## 1e15 cm⁻³ doped InP of thickness 1.55 µm
VASP (PBE) results
breakdown voltage: 51.4 V
base-10 logarithm of the tunnel current density at breakdown: 1.00 A/cm²
impact-ionization threshold energy of electrons Eth,e: 2.79 eV
electron drift velocity at the onset of breakdown: 0.644 10⁷ cm/s

## 1e15 cm⁻³ doped Ga₂AsP of thickness 1 µm
VASP (PBE) results
breakdown voltage: 35.6 V
base-10 logarithm of the tunnel current density at breakdown: -9.01 A/cm²
impact-ionization threshold energy of electrons Eth,e: 2.55 eV
electron drift velocity at the onset of breakdown: 0.625 10⁷ cm/s
field at which a hole creates 10⁴ electron–hole pairs per centimetre travelled: 0.343 MV/cm

## cubic (3C) C drift region of thickness 10 µm and dopant density 2 × 10^15 cm^-3
VASP (PBE) results
breakdown voltage: 2080 V
electron drift velocity at the onset of breakdown: 1.68 10⁷ cm/s

## 1e15 cm⁻³ doped Al₄AsSb₃ of thickness 1.4 µm
diode avalanche simulation with ionisation coefficients from HSE06-matched PBE bands and PBE phonons results
breakdown voltage: 50.3 V

## 1e15 cm⁻³ doped Al₃InP₄ of thickness 1.25 µm
diode avalanche simulation with ionisation coefficients from HSE06-matched PBE bands and PBE phonons results
breakdown voltage: 82.3 V

## 0.5 µm of Al2Ga2As3P, doped to 1e15 cm⁻³
VASP (PBE) results
breakdown voltage: 21.5 V
base-10 logarithm of the tunnel current density at breakdown: -12.6 A/cm²
electron drift velocity at the onset of breakdown: 0.610 10⁷ cm/s
field at which a hole creates 10⁴ electron–hole pairs per centimetre travelled: 0.417 MV/cm

## 1e15 cm⁻³ doped GaP of thickness 1 µm
VASP (mBJ) results
breakdown voltage: 54.2 V
impact-ionization threshold energy of electrons Eth,e: 3.45 eV
electron drift velocity at the onset of breakdown: 0.666 10⁷ cm/s
field at which a hole creates 10⁴ electron–hole pairs per centimetre travelled: 0.505 MV/cm

## 2e15 cm⁻³ doped In₂AsP of thickness 1 µm
VASP (mBJ) results
breakdown voltage: 38.2 V
base-10 logarithm of the tunnel current density at breakdown: -6.16 A/cm²
impact-ionization threshold energy of electrons Eth,e: 3.02 eV
electron drift velocity at the onset of breakdown: 0.460 10⁷ cm/s
field at which a hole creates 10⁴ electron–hole pairs per centimetre travelled: 0.359 MV/cm